Simulation summary

Formula & Symmetry & System & Functional & Result \\
\hline
CaGe & Cmcm & -1.5% biaxial strain in the (001) plane & hybrid DFT (HSE06) & calculated band gap 0.00 eV \\
Hf$_4$CB$_3$ & Pm$\bar{3}$m & - & DFT (r2SCAN) & volume 13.6 Å³ per atom \\